Compound; Space group; Case; Theory; V/N [Å³ per atom]
MnMg14LiO16; P4/mmm; -; GGA-PBEsol; 9.3
Hf3ZrO8; Pmmm; -; GGA-PBEsol; 10.6
ScInCu2O4; P-31m; +1.5% uniaxial deformation along [0001]; CHGNet 0.3.0+D3(BJ) (machine-learned potential); 13.2
ordered Cd0.5Hg0.5Se; P-4m2; -; Stillinger-Weber (force field); 27.9